First-principles data

A Sn atom occupying an In lattice site in AlInAsSb in R3m (1/7 substitution) was studied in PBE, where its lattice constant a equals 4.404 Å, its average of the 4 shortest interatomic distances from the doping site equals 2.774 Å and its relative change in mean atomic volume equals 0.806 %. Within PBE, an Y atom occupying a Zr lattice site in TiZr<sub>2</sub>HfO<sub>8</sub> in P-42m (1/4 substitution) (remark: doubtful: it includes the strain energy of another functional's geometry) is found to have a ΔE<sub>sub</sub> of 1.80 eV. Within PET-OMat-S+D3(BJ) (machine-learned potential), a sheet of HfSn2S6 in R-3 (2 layers) is found to have a cleavage energy of 0.35 J m⁻². a (110)-oriented SnSiO<sub>4</sub> surface in C222<sub>1</sub> (5.1 Å thick film) was studied in r²SCAN+D3(BJ), where its ionisation energy equals 8.63 eV.